Simulation summary

ωB97M-V/SMD//B3LYP-D4 predicts that the first transition state (TS1) along the pathway by which HF breaks the Si–O bond of Si(OSiH₃)₃-OH (a cluster representing SiO₂) in water (3 further explicit waters, etchant at 1 mol/L, associative path; at this point: Si-F forms and 2 H transfers) has a Wiberg bond order between the central Si and the leaving O of 0.71, an IAO charge on the central Si atom of 1.89 e, an IAO-derived partial atomic charge on the O being displaced of -0.88 e and a Wiberg bond order (WBO) of the forming silicon–fluorine bond of 0.25.